Simulation summary

Q: What does r²SCAN+rVV10 give for trigonal SrRe2O8 in P-3m1?
A: The shear elastic modulus is 11.0 GPa, the Young's modulus E is 29.2 GPa, the Poisson ratio (ν) is 0.33, the mass per unit volume is 5.40 g/cm3, the bulk modulus is 23.5 GPa and the elastic anisotropy (universal index) is 73.
Experimentally, SrRe2O8 (phase not stated) has a density of 4.95 g/cm³.

Task: estimate the r²SCAN+rVV10 result for FePdTe4 in P2/m.
Answer: shear elastic modulus 21.8 GPa, Young's modulus E 57.0 GPa, Poisson ratio (ν) 0.31, mass per unit volume 7.58 g/cm3, bulk modulus 46.5 GPa and elastic anisotropy (universal index) 1.6

Task: estimate the r²SCAN+U result for La3MoO6 in R-3.
Answer: shear elastic modulus 38.5 GPa, Young's modulus E 105 GPa, Poisson ratio (ν) 0.36, mass per unit volume 6.12 g/cm3, bulk modulus 116 GPa and elastic anisotropy (universal index) 1.2

Q: What does r²SCAN give for orthorhombic WNi4Ru in Cmmm?
A: The shear elastic modulus is 118 GPa, the Young's modulus E is 307 GPa, the Poisson ratio (ν) is 0.30, the mass per unit volume is 12.2 g/cm3, the bulk modulus is 260 GPa and the elastic anisotropy (universal index) is 0.70.

Q: What does r²SCAN+rVV10 give for tetragonal BiOI in P4/nmm?
A: The shear elastic modulus is 22.4 GPa, the Young's modulus E is 55.9 GPa, the Poisson ratio (ν) is 0.25, the mass per unit volume is 7.94 g/cm3, the bulk modulus is 28.2 GPa and the elastic anisotropy (universal index) is 2.5.
In experiments on it, the density is 7.92 g/cm³.

Q: What does r²SCAN give for tetragonal SrCu4TiO(PO4)4 in P42_12?
A: The shear elastic modulus is 40.1 GPa, the Young's modulus E is 104 GPa, the Poisson ratio (ν) is 0.29, the mass per unit volume is 4.10 g/cm3, the bulk modulus is 83.4 GPa and the elastic anisotropy (universal index) is 1.1.

Task: estimate the r²SCAN result for orthorhombic SrAg2InGe in Imm2.
Answer: shear elastic modulus 25.3 GPa, Young's modulus E 66.6 GPa, Poisson ratio (ν) 0.31, mass per unit volume 6.97 g/cm3, bulk modulus 59.4 GPa and elastic anisotropy (universal index) 0.42

Q: What does r²SCAN+U give for cubic Cu5FeO8 in F-43m?
A: The shear elastic modulus is 63.4 GPa, the Young's modulus E is 171 GPa, the Poisson ratio (ν) is 0.35, the mass per unit volume is 5.93 g/cm3, the bulk modulus is 190 GPa and the elastic anisotropy (universal index) is 0.27.

Task: estimate the r²SCAN result for tetragonal Y2Ni3ZnGa4 in P-4m2.
Answer: shear elastic modulus 38.3 GPa, Young's modulus E 103 GPa, Poisson ratio (ν) 0.35, mass per unit volume 7.05 g/cm3, bulk modulus 113 GPa and elastic anisotropy (universal index) 0.26

Q: What does r²SCAN give for cubic Y3Ni6Ge2 in Im-3m?
A: The shear elastic modulus is 68.4 GPa, the Young's modulus E is 173 GPa, the Poisson ratio (ν) is 0.26, the mass per unit volume is 7.42 g/cm3, the bulk modulus is 122 GPa and the elastic anisotropy (universal index) is 0.27.

Q: What does r²SCAN give for cubic Sr2ScRhO6 in Fm-3m?
A: The shear elastic modulus is 90.3 GPa, the Young's modulus E is 229 GPa, the Poisson ratio (ν) is 0.27, the mass per unit volume is 5.50 g/cm3, the bulk modulus is 165 GPa and the elastic anisotropy (universal index) is 0.21.

Q: What does r²SCAN give for NaSn2(PO4)3 in R-3?
A: The shear elastic modulus is 47.0 GPa, the Young's modulus E is 112 GPa, the Poisson ratio (ν) is 0.20, the mass per unit volume is 3.80 g/cm3, the bulk modulus is 56.9 GPa and the elastic anisotropy (universal index) is 1.3.

Task: estimate the r²SCAN+U result for rhombohedral Y2MnSnO6 in R3.
Answer: shear elastic modulus 58.4 GPa, Young's modulus E 154 GPa, Poisson ratio (ν) 0.31, mass per unit volume 5.66 g/cm3, bulk modulus 131 GPa and elastic anisotropy (universal index) 0.28

Task: estimate the r²SCAN result for orthorhombic NiGe in Pnma.
Answer: shear elastic modulus 71.2 GPa, Young's modulus E 184 GPa, Poisson ratio (ν) 0.29, mass per unit volume 8.21 g/cm3, bulk modulus 148 GPa and elastic anisotropy (universal index) 1.3

Q: What does r²SCAN give for FeNi4Pt4 in I4/mmm?
A: The shear elastic modulus is 87.3 GPa, the Young's modulus E is 232 GPa, the Poisson ratio (ν) is 0.33, the mass per unit volume is 15.1 g/cm3, the bulk modulus is 229 GPa and the elastic anisotropy (universal index) is 0.46.

Q: What does r²SCAN give for tetragonal LaZn3Al in I4mm?
A: The shear elastic modulus is 45.9 GPa, the Young's modulus E is 115 GPa, the Poisson ratio (ν) is 0.25, the mass per unit volume is 6.09 g/cm3, the bulk modulus is 76.0 GPa and the elastic anisotropy (universal index) is 0.34.

Task: estimate the r²SCAN+rVV10 result for triclinic C13H12N2O3 in P-1.
Answer: shear elastic modulus 6.7 GPa, Young's modulus E 17.5 GPa, Poisson ratio (ν) 0.30, mass per unit volume 1.52 g/cm3, bulk modulus 13.2 GPa and elastic anisotropy (universal index) 3.3

Task: estimate the r²SCAN result for Mg2In5 in P4/mbm.
Answer: shear elastic modulus 15.4 GPa, Young's modulus E 41.5 GPa, Poisson ratio (ν) 0.35, mass per unit volume 6.05 g/cm3, bulk modulus 44.6 GPa and elastic anisotropy (universal index) 0.91

Q: What does r²SCAN give for orthorhombic LaCoS3 in Pnma?
A: The shear elastic modulus is 50.8 GPa, the Young's modulus E is 130 GPa, the Poisson ratio (ν) is 0.28, the mass per unit volume is 5.25 g/cm3, the bulk modulus is 97.2 GPa and the elastic anisotropy (universal index) is 0.61.

Task: estimate the r²SCAN result for orthorhombic RhCuAl2 in Cmme.
Answer: shear elastic modulus 102 GPa, Young's modulus E 256 GPa, Poisson ratio (ν) 0.25, mass per unit volume 6.95 g/cm3, bulk modulus 174 GPa and elastic anisotropy (universal index) 0.34

Q: What does r²SCAN give for Ru2Si in I4/mmm?
A: The shear elastic modulus is 157 GPa, the Young's modulus E is 398 GPa, the Poisson ratio (ν) is 0.27, the mass per unit volume is 9.92 g/cm3, the bulk modulus is 288 GPa and the elastic anisotropy (universal index) is 0.01.
Measurements on Ru2Si (Pnma) find a density of 9.749 g/cm³ (X-ray).

Q: What does r²SCAN give for cubic Mn2FeSi in F-43m?
A: The shear elastic modulus is 100 GPa, the Young's modulus E is 241 GPa, the Poisson ratio (ν) is 0.21, the mass per unit volume is 7.13 g/cm3, the bulk modulus is 136 GPa and the elastic anisotropy (universal index) is 1.5.

Task: estimate the r²SCAN+rVV10 result for monoclinic SnI2O6F2 in P2_1.
Answer: shear elastic modulus 22.9 GPa, Young's modulus E 58.0 GPa, Poisson ratio (ν) 0.27, mass per unit volume 5.28 g/cm3, bulk modulus 40.2 GPa and elastic anisotropy (universal index) 1.6

Task: estimate the r²SCAN result for BaRhPdGe2 in I-4m2.
Answer: shear elastic modulus 14.0 GPa, Young's modulus E 38.9 GPa, Poisson ratio (ν) 0.39, mass per unit volume 7.42 g/cm3, bulk modulus 58.7 GPa and elastic anisotropy (universal index) 16